First-principles data

Crystal  Symmetry  Case  Method  Remark  Result
LaYH2O4  Pm, No. 6  neutral native H interstitial, 32-atom cell  SCAN  -  total spin moment per cell 1 μB; highest spin magnetic moment among all atomic sites 0.294 μB
RbF  Fm-3m, No. 225  (001) face, 10.9 Å film  LDA  -  mean nearest-neighbour distance 2.694 Å; film thickness (nucleus to nucleus) 8.207 Å; minimum nearest-neighbour distance 2.689 Å
Hf2CN  R-3m  neutral Hf vacancy, 28-atom cell, from the pure elements  PET-MAD-S 1.6 (machine-learned potential)  -  E_f 4.66 eV
WGeSi  I4mm, No. 107  -  optB86b-vdW  doubtful: it includes the strain energy of another functional's geometry  E_f -0.11 eV per atom